| compound | symmetry | system | theory | remark | result | experiment |
|---|---|---|---|---|---|---|
| KF | Fm-3m, cubic | - | GW (G0W0@PBE) | - | computed energy band gap 9.81 eV | band gap = 10.8 eV |
| AgFeO2 | Cmcm, orthorhombic | uniaxial [100] strain of +1% | r2SCAN+rVV10 | - | total magnetic moment per atom 0.00 μB per atom | - |
| Ge5Si3 | Cm | -1% uniaxial strain along [010] | AM05 | - | mean atomic volume 21.9 Å3/atom | - |
| Pb2MnS3 | C2/m, monoclinic | (100)-plane biaxial strain: +1.6% | PBEsol | - | total magnetic moment per atom 0.00 μB per atom | - |
| LiCaP | P-62m, hexagonal | (0001)-plane biaxial strain: -1% | PBEsol | without LO-TO splitting | highest phonon wavenumber at q = 0 (without LO–TO splitting) 406 1/cm | - |
| ordered SrZr0.5Ti0.5O3 | P4mm, tetragonal | - | PBEsol | - | direction-averaged optical dielectric constant 5.175; orientationally averaged refractive index in the long-wavelength limit 2.275; birefringence (ne − no) -0.068 | - |
| Sc5InN6 | P2/m, monoclinic | uniaxial [010] strain of +1% | PBEsol0 | - | computed energy band gap 2.18 eV | - |
| YScBN3 | Imm2, orthorhombic | - | r2SCAN | - | me* 0.43 m0 | - |
| MoAlN2 | P3m1, trigonal | - | AM05 | - | mean atomic volume 11.1 Å3/atom | - |
| HfSnSi2O8 | P2 | - | r2SCAN | - | unit cell dimension a 5.248 Å; b lattice parameter 5.337 Å; unit-cell parameter c 5.272 Å; calculated density 6.102 g/cc; mean nearest-neighbour (NN) spacing 1.821 Å; β (conventional cell) 117.5 deg | - |
| TiAl | P-6m2, hexagonal | (0001)-plane biaxial strain: +2%, cell clamped out of plane | PBE | - | electronic density of states near the Fermi level (within about 0.2 eV) 1.355 states/eV per atom; average electron speed at the Fermi level 2.801 10⁵ m/s; energy difference ΔE with respect to the unstrained lattice 7.904 meV per atom; average in-plane stress (tensile positive) 4.278 GPa | - |
| Mg6HgTe7 | R3m, rhombohedral | - | PET-OMAD-S (machine-learned potential) | without LO-TO splitting | highest phonon wavenumber at q = 0 (without LO–TO splitting) 267 1/cm | - |